Computed values

Fd-3m MgAl2O4(110) grown on Fd-3m Si(110) by r2SCAN+rVV10 with HSE06 band edges => valence-band offset (MgAl2O4 minus Si) -4.33 eV, conduction-band offset (MgAl2O4 minus Si) 1.83 eV
Hf5Sn4 (P63/mcm) by r2SCAN => magnetic moment per atom 0.00 μ_B/atom
I4_1md NbAs(101) grown on Fm-3m Au(111), lattice match 2 by r2SCAN+rVV10 => W_sep 2.19 J/m², shortest interatomic distance across the interface 2.47 Å, work function difference (NbAs minus Au) -0.928 eV
fluorite-type SrF2(111) covered by Mo(110) by r2SCAN+rVV10 (remark: this method failed a lab check: a work of adhesion's change between two substrates) => W_sep 0.590 J/m², work of adhesion (limited to the metal's work of cohesion) 0.590 J/m², wetting angle 146 degrees
P63/mmc Ta4AlC3(0001) on Fm-3m TaN(100) by r2SCAN+rVV10 => W_sep 3.36 J/m², shortest interatomic distance across the interface 2.20 Å, work function difference (Ta4AlC3 minus TaN) 1.80 eV
Cmcm SrSn(001) on Fm-3m PbS(110) by r2SCAN+rVV10 with HSE06 band edges (remark: this method failed a lab check: a barrier's change between two metals on one substrate) => Schottky barrier to the valence band 0.276 eV
P-6m2 NbN(10-12)/Pm-3m BaZrO3(100) stack, lattice match 2 by r2SCAN+rVV10 with HSE06 band edges (remark: this method failed a lab check: a barrier's change between two metals on one substrate) => Schottky barrier to the conduction band 1.32 eV, Schottky barrier to the valence band 3.36 eV
Fm-3m SrS(100) grown on Fm-3m PbSe(100) by r2SCAN+rVV10 with HSE06 band edges => valence-band offset (SrS minus PbSe) -1.78 eV, conduction-band offset (SrS minus PbSe) 1.33 eV
P-3m1 SrZn2P2(0001) grown on F-43m ZnSe(111)A by r2SCAN+rVV10 => W_sep 0.908 J/m², shortest interatomic distance across the interface 2.53 Å, interface dipole (ID) 0.0539 eV
Fm-3m Na2Te(111) on R-3c Cr2O3(0001) by r2SCAN+rVV10 with HSE06 band edges => valence-band offset (Na2Te minus Cr2O3) 1.07 eV, conduction-band offset (Na2Te minus Cr2O3) -0.758 eV
Im-3m K(110) grown on C2/c ZnSiO3(010) by r2SCAN+rVV10 (remark: this method failed a lab check: work of separation) => W_sep 1.28 J/m²
I4/mmm TiAl3(001) grown on Fm-3m YH2(111) by r2SCAN+rVV10 => W_sep 2.03 J/m², shortest interatomic distance across the interface 1.93 Å, work function difference (TiAl3 minus YH2) 1.54 eV